Calculated properties

We ran HSE06 on hexagonal Zr3IrRh2Zn3 [P-62m, hexagonal] and found that its theoretical band gap is 0.0 eV.
We ran LDA on monoclinic TaAu5 [C2/m, monoclinic] and found that its volume is 17 Å³ per atom.
When TiPd2In [Fm-3m] is calculated with HSE06 (remark: without LO-TO splitting), the highest zone-center phonon is 191 cm⁻¹.
When cubic strontium aluminum niobate [Fm-3m, cubic] (uniaxially strained by +1.6% along [110], zero transverse strain) is calculated with PBEsol, the energy relative to the unstrained cell is 3.017 meV/atom and the uniaxial stress, positive in tension is 5.078 GPa.